| formula | space group | case | method | remark | result | expt. |
|---|---|---|---|---|---|---|
| trigonal Mg$_4$S$_3$Te | P3m1, #156 | - | AM05 | - | calculated band gap 1.4 eV | - |
| tetragonal In$_2$GaAlSb$_4$ | P$\bar{4}$m2, #115 | uniaxial strain ∥ [001]: +3%, transverse dimensions constant | DFT (r2SCAN) | - | ΔE vs. the undeformed cell 6.486 meV atom⁻¹; longitudinal stress in uniaxial tension (+) or compression (−) 2.158 GPa | - |
| rhombohedral Ti$_4$CrC$_5$ | R$\bar{3}$m, #166 | (0001) in-plane biaxial strain of -1.5% | DFT (PBE) | - | average volume per atom 10 Å^3/atom | - |
| rocksalt MgS | - | - | DFT (PBE) | - | reciprocal of the direction-averaged inverse hole effective mass 0.498 m0 | - |
| Sr6SnPbO2 | Fm-3m | - | DFT (PBE) | - | compression modulus 43 GPa | - |
| rhombohedral Ge$_3$Si | R$\bar{3}$m, #166 | (0001) in-plane biaxial strain of +1% | DFT (r2SCAN) | - | calculated lowest direct band-gap energy E$_{dir}$ 0.579 eV | - |
| tetragonal Hf$_2$TiCN$_2$ | I4mm, #107 | (001) in-plane biaxial strain of +1% | DFT (PBEsol) | - | a-axis length 3.185 Å; c-axis length 13.28 Å; mass density 10.97 g cm⁻³; mean nearest-neighbour distance 2.159 Å; shortest center-to-vertex distance in the Hf coordination polyhedron 2.164 Å; distance from hafnium to the furthest atom in its first coordination sphere 2.337 Å | - |
| cubic FePt | Pm$\bar{3}$m, #221 | - | DFT (PBE) | not the ground state | DOS near E$_F$ (about ±0.2 eV) 1.336 states/eV per atom; spin polarization around the Fermi energy -81.27 %; largest single-site spin moment (m$_{max}$) 3.020 Bohr magnetons | FePt (CuAuI type, P4/mmm): ordered moment = 2.8 μB (for Fe, 300 K, atomically ordered) |
| monoclinic Sn$_5$Ge$_7$ | C2, #5 | (010) in-plane biaxial strain of -1.5% | DFT (r2SCAN) | - | a-axis length 8.763 Å; b-axis lattice constant 9.051 Å; c-axis length 7.428 Å; mass density 6.212 g cm⁻³; mean nearest-neighbour distance 2.578 Å; shortest center-to-vertex distance in the Sn coordination polyhedron 2.661 Å | - |
| trigonal Sr$_3$SiSe | P3m1, #156 | - | DFT (r2SCAN) | - | effective mass of electrons 0.45 m0 | - |
| rhombohedral Li$_7$NbO$_6$ | R3, #146 | - | DFT (r2SCAN) | doubtful: it includes the strain energy of another functional's geometry | heat of formation -2.3 eV/atom | - |
| hexagonal WMoTe$_4$ | P$\bar{6}$m2, #187 | - | MACE-MPA-0+D3(BJ) (machine-learned potential) | without LO-TO splitting | highest optical phonon frequency at Γ 261 cm-1 | - |
| monoclinic TaNb$_2$N$_3$ | Cm, #8 | - | DFT (LDA) | doubtful: it includes the strain energy of another functional's geometry | heat of formation -1.6 eV/atom | - |
| trigonal CaInAs | P3m1, #156 | - | DFT (r2SCAN) | - | reciprocal of the direction-averaged inverse hole effective mass 0.192 m0 | - |
| GaN | - | two-dimensional crystal | hybrid DFT (HSE06) | - | calculated lowest direct band-gap energy E$_{dir}$ 3.784 eV | - |
| tetragonal AlGa$_2$P$_3$ | I$\bar{4}$m2, #119 | - | DFT (PBEsol) | - | θ$_D$ from the mean sound velocity 458.0 K | - |